r2SCAN gives orthorhombic Ca2CeS4 (space group No. 55) a mean Bader basin volume (Ca) of 13.9 Å³, a mean Bader basin volume (Ce) of 18.2 Å³ and a mean Bader basin volume (S) of 31.5 Å³.

r2SCAN+rVV10 gives rhombohedral GdNaSe2 (space group No. 166) a mean Bader basin volume (Na) of 9.5 Å³, a mean Bader basin volume (Gd) of 17.3 Å³ and a mean Bader basin volume (Se) of 37.8 Å³.

r2SCAN+rVV10 predicts that monoclinic BaNaS3Sb (space group No. 14) has a mean Bader basin volume (Na) of 10.2 Å³, a mean Bader basin volume (Ba) of 26.4 Å³, a mean Bader basin volume (Sb) of 24.9 Å³ and a mean Bader basin volume (S) of 33.4 Å³.

r2SCAN predicts that monoclinic Ag2Ga8Pd (space group No. 12) has a mean Bader basin volume (Pd) of 19.9 Å³, a mean Bader basin volume (Ag) of 19.5 Å³ and a mean Bader basin volume (Ga) of 17.1 Å³.

r2SCAN gives trigonal GaLaSn (space group No. 156) a mean Bader basin volume (La) of 24.8 Å³, a mean Bader basin volume (Ga) of 23.9 Å³ and a mean Bader basin volume (Sn) of 32.7 Å³.

r2SCAN+rVV10 predicts that orthorhombic BeErRbSe3 (space group No. 63) has a mean Bader basin volume (Rb) of 27.8 Å³, a mean Bader basin volume (Er) of 15.0 Å³, a mean Bader basin volume (Be) of 2.6 Å³ and a mean Bader basin volume (Se) of 37.8 Å³.

r2SCAN predicts that orthorhombic B4Ru10Sc3V3 (space group No. 38) has a mean Bader basin volume (Sc) of 9.7 Å³, a mean Bader basin volume (V) of 9.5 Å³, a mean Bader basin volume (Ru) of 16.7 Å³ and a mean Bader basin volume (B) of 7.6 Å³.

r2SCAN gives tetragonal ordered Zr2In0.5Ga0.5 (space group No. 124) a mean Bader basin volume (Zr) of 20.1 Å³, a mean Bader basin volume (In) of 26.5 Å³ and a mean Bader basin volume (Ga) of 23.1 Å³.

r2SCAN predicts that Zr2V3Ru (space group R-3m) has a mean Bader basin volume (Zr) of 15.3 Å³, a mean Bader basin volume (V) of 14.8 Å³ and a mean Bader basin volume (Ru) of 23.8 Å³.

r2SCAN+rVV10 predicts that Rb2GeOSe2 (space group C2/m) has a mean Bader basin volume (Rb) of 29.8 Å³, a mean Bader basin volume (Ge) of 12.9 Å³, a mean Bader basin volume (O) of 20.4 Å³ and a mean Bader basin volume (Se) of 43.0 Å³.

r2SCAN gives Nb4CrRu3 (space group P4/mmm) a mean Bader basin volume (Nb) of 13.8 Å³, a mean Bader basin volume (Cr) of 13.3 Å³ and a mean Bader basin volume (Ru) of 18.5 Å³.

r2SCAN predicts that monoclinic La8Ru2Zn (space group No. 12) has a mean Bader basin volume (La) of 35.9 Å³, a mean Bader basin volume (Ru) of 28.6 Å³ and a mean Bader basin volume (Zn) of 24.9 Å³.

r2SCAN gives tetragonal Cr3Pt12Ta (space group No. 123) a mean Bader basin volume (Ta) of 11.4 Å³, a mean Bader basin volume (Cr) of 9.6 Å³ and a mean Bader basin volume (Pt) of 16.7 Å³.

r2SCAN+rVV10 gives Tl2USb2S6 (space group P-1) a mean Bader basin volume (Tl) of 30.2 Å³, a mean Bader basin volume (U) of 19.9 Å³, a mean Bader basin volume (Sb) of 22.8 Å³ and a mean Bader basin volume (S) of 30.0 Å³.

r2SCAN+rVV10 gives rhombohedral Ga2Mg3Se6 (space group No. 146) a mean Bader basin volume (Mg) of 6.7 Å³, a mean Bader basin volume (Ga) of 14.8 Å³ and a mean Bader basin volume (Se) of 39.5 Å³.

r2SCAN+rVV10 predicts that orthorhombic AgAlLa2Te5 (space group No. 36) has a mean Bader basin volume (Ag) of 20.9 Å³, a mean Bader basin volume (La) of 23.4 Å³, a mean Bader basin volume (Al) of 8.3 Å³ and a mean Bader basin volume (Te) of 39.4 Å³.

r2SCAN gives tetragonal Al4Nb2Sc (space group No. 139) a mean Bader basin volume (Sc) of 12.5 Å³, a mean Bader basin volume (Nb) of 19.2 Å³ and a mean Bader basin volume (Al) of 18.4 Å³.

r2SCAN gives Y4Rh9Ga5 (space group R-3m) a mean Bader basin volume (Y) of 15.4 Å³, a mean Bader basin volume (Rh) of 19.9 Å³ and a mean Bader basin volume (Ga) of 13.3 Å³.

r2SCAN gives NbCrP (space group Pnma) a mean Bader basin volume (Nb) of 13.8 Å³, a mean Bader basin volume (Cr) of 10.5 Å³ and a mean Bader basin volume (P) of 16.6 Å³.

r2SCAN+rVV10 predicts that triclinic C11H12ClNO4 (space group No. 2) has a mean Bader basin volume (C) of 9.1 Å³, a mean Bader basin volume (H) of 4.4 Å³, a mean Bader basin volume (O) of 17.1 Å³, a mean Bader basin volume (N) of 12.4 Å³ and a mean Bader basin volume (Cl) of 33.7 Å³.

r2SCAN predicts that monoclinic FeNi4Pt (space group No. 12) has a mean Bader basin volume (Fe) of 10.0 Å³, a mean Bader basin volume (Ni) of 10.7 Å³ and a mean Bader basin volume (Pt) of 16.9 Å³.

r2SCAN+rVV10 gives monoclinic C10H14Cl2N4O7P2 (space group No. 15) a mean Bader basin volume (C) of 9.4 Å³, a mean Bader basin volume (H) of 3.6 Å³, a mean Bader basin volume (P) of 2.9 Å³, a mean Bader basin volume (O) of 17.4 Å³, a mean Bader basin volume (N) of 14.5 Å³ and a mean Bader basin volume (Cl) of 31.6 Å³.

r2SCAN predicts that orthorhombic ScSi2Y (space group No. 38) has a mean Bader basin volume (Y) of 15.9 Å³, a mean Bader basin volume (Sc) of 12.7 Å³ and a mean Bader basin volume (Si) of 25.7 Å³.

r2SCAN+U predicts that tetragonal CoCuO5RaY (space group No. 129) has a mean Bader basin volume (Ra) of 24.2 Å³, a mean Bader basin volume (Y) of 12.0 Å³, a mean Bader basin volume (Cu) of 10.3 Å³, a mean Bader basin volume (Co) of 8.5 Å³ and a mean Bader basin volume (O) of 12.5 Å³.

r2SCAN+U predicts that trigonal AcInO6Pu (space group No. 163) has a mean Bader basin volume (In) of 11.9 Å³, a mean Bader basin volume (Ac) of 23.1 Å³, a mean Bader basin volume (Pu) of 13.8 Å³ and a mean Bader basin volume (O) of 16.0 Å³.

r2SCAN+U gives CuMg30VO32 (space group Pmmm) a mean Bader basin volume (Cu) of 10.4 Å³, a mean Bader basin volume (Mg) of 4.5 Å³, a mean Bader basin volume (V) of 7.8 Å³ and a mean Bader basin volume (O) of 13.9 Å³.

r2SCAN+rVV10 predicts that rhombohedral Br6KSr2Tl (space group No. 146) has a mean Bader basin volume (K) of 22.4 Å³, a mean Bader basin volume (Tl) of 34.7 Å³, a mean Bader basin volume (Sr) of 19.6 Å³ and a mean Bader basin volume (Br) of 45.0 Å³.

r2SCAN predicts that gamma-B3BiO6 has a mean Bader basin volume (Bi) of 17.8 Å³, a mean Bader basin volume (B) of 1.1 Å³ and a mean Bader basin volume (O) of 11.6 Å³.

r2SCAN gives tetragonal FeGe3Pr (space group No. 107) a mean Bader basin volume (Pr) of 20.3 Å³, a mean Bader basin volume (Fe) of 13.9 Å³ and a mean Bader basin volume (Ge) of 20.0 Å³.

r2SCAN predicts that LaNiCuP2 (space group I-4m2) has a mean Bader basin volume (La) of 20.8 Å³, a mean Bader basin volume (Ni) of 12.1 Å³, a mean Bader basin volume (Cu) of 11.6 Å³ and a mean Bader basin volume (P) of 19.0 Å³.

r2SCAN+rVV10 predicts that triclinic PS2ScSe2 (space group No. 2) has a mean Bader basin volume (Sc) of 10.8 Å³, a mean Bader basin volume (P) of 12.4 Å³, a mean Bader basin volume (Se) of 32.1 Å³ and a mean Bader basin volume (S) of 27.3 Å³.

r2SCAN predicts that trigonal Cd2F9Rb3Sr (space group No. 164) has a mean Bader basin volume (Rb) of 27.1 Å³, a mean Bader basin volume (Sr) of 16.2 Å³, a mean Bader basin volume (Cd) of 13.8 Å³ and a mean Bader basin volume (F) of 16.8 Å³.